Calculated properties

Task: estimate the GGA-PBEsol result for BaPbTi2O6 (space group Amm2) (+0.75% biaxial strain in the (001) plane) (remark: doubtful).
Answer: harmonic mean of the directional hole effective masses 1.394 m_0

Task: estimate the GGA-PBE result for WTaGe2Si2 (space group #123).
Answer: D(E) averaged from about 0.2 eV below to about 0.2 eV above EF 0.243 states/eV per atom